## Cu2Nb(10-10) surface in P6_3/mmc, slab thickness = 12.5 Å
HSE06 results
density of states N(E) averaged over approximately EF ± 0.2 eV: 0.688 states/eV per atom

## Al4InAs3Sb2(010) surface in Imm2, slab thickness = 8.4 Å
mTASK results
EA: 3.4 eV

## Ba4Te2PS7 in Cm, middle dopant pair
BEEF-vdW results
remark: doubtful: it includes the strain energy of another functional's geometry
binding energy Eb of the defect pair (negative for attraction): -0.726 eV

## RbBaBr3 in Pmmn, Sr substituting for Rb, 1 in 6
PBEsol results
substitutional energy: 0.5 eV

## Nb8TaTi2(110) surface in C2/m, slab thickness = 8.6 Å
LDA results
workfunction: 3.6 eV

## Np2SO in P4/mmm
r2SCAN+SOC results
magnetization M: 1.8 Bohr magnetons per atom

## InNaSi2O6 pyroxene(001) surface, slab thickness = 7.7 Å
HSE06 results
calculated band gap: 2.8 eV

## LiNbO3-type MgTiO3 in R3c, Sn substituting for Mg, 1 in 8
r2SCAN results
substitutional energy: 5.5 eV

## strontium orthostannate in Cmce, Sc incorporated on the Sn sublattice, 25% Sc substitution
r2SCAN results
unit-cell edge length a: 5.718 angstrom
unit-cell parameter b: 12.56 angstrom
c: 5.805 angstrom
average distance from the dopant site to its 6 nearest neighbors: 2.075 angstrom
per-atom volume change ΔV/V0: 0.132 %

## Sn2Zn2Ca in Fmmm
MACE-MPA-0 (machine-learned potential) results
elastic constant C44: 16.78 GPa
Poisson's ratio νH in the Hill approximation: 0.366
longitudinal wave speed cL in a polycrystal: 3.482 km/s
speed of sound (shear waves, polycrystal): 1.603 km/s
Debye temperature (elastic): 186.4 K

## Mg5S3Se2 in Immm
LDA results
remark: doubtful: it includes the strain energy of another functional's geometry
heat of formation: -1.5 eV per atom

## Al5Y4La in P4/mmm, neutral missing Y atom (site 2 of 2), 40-atom simulation cell
HSE06 results
density of states N(E) averaged over approximately EF ± 0.4 eV: 0.411 states/eV per atom